First-principles data

We ran DFT-r2SCAN on Mg2CdZn3O6 (space group Cm) (-1.5% uniaxial strain along [001]) and found that its static dielectric constant is 8.

We ran PET-OMAD-S (machine-learned potential) on trigonal GaAl2P3 (space group P3m1) (ε_biax = -1% in the (11-20) plane) and found that its energy relative to the unstrained cell is 2.077 meV/atom and its mean in-plane stress, positive in tension is -1.652 GPa.

When La2Mn3Ge2Si4 (space group Cmcm) is calculated with DFT-PBE, the largest spin moment on one atom is 2.390 μB.

When cubic ZrN (under an applied pressure of 7.5 GPa) is calculated with DFT-PBEsol (remark: without LO-TO splitting), the highest zone-center phonon is 526 cm-1.

We ran rev-vdW-DF2 on α-GeSe (space group Pnma) and found that its formation energy is -0.2 eV/atom. Experimentally, it has a formation enthalpy of -50.3 kJ/mol (298.15 K, fluorine combustion calorimetry).

We ran SCAN on cubic AgIn (space group Pm-3m) and found that its formation energy is 0.1 eV/atom.

When AgCrSeTe (space group R3m) (+3% biaxial strain in the (0001) plane) is calculated with DFT-HSE06, the theoretical band gap is 0.6 eV.

We ran DFT-PBE on rhombohedral In6PAs4Sb (space group R3) and found that its lattice constant a is 7.601 Å, its lattice constant c is 21.63 Å, its density is 5.252 g/cm³, its mean distance to the nearest neighbour is 2.657 Å, its shortest distance from As to its first shell of neighbours is 2.677 Å and its longest distance from As to its first shell of neighbours is 2.702 Å.

When zinc-blende Sn0.5Ge0.5 is calculated with DFT-PBEsol, the shear modulus (Hill average) is 27.03 GPa, the Young's modulus (Hill average) is 68.00 GPa, the elastic constant C11 is 72.66 GPa, the elastic constant C12 is 33.85 GPa and the elastic constant C44 is 33.76 GPa.

When MoCo (space group Pm-3m) is calculated with DFT (LDA) (remark: not the ground state), the density of states within about 0.2 eV of the Fermi level is 2.014 states/eV per atom, the mean Fermi velocity is 2.716 10⁵ m/s, the spin polarisation near the Fermi level is -33.79 % and the largest spin moment on one atom is 0.998 μB.

When MgZnSn2O6 (space group R3) is calculated with DFT-PBE, the theoretical band gap is 1.6 eV.

When rhombohedral ordered In0.5Al0.5Te (space group R-3m) is calculated with SevenNet-l3i5 (machine-learned potential) (remark: without LO-TO splitting), the highest zone-center phonon is 215 cm-1.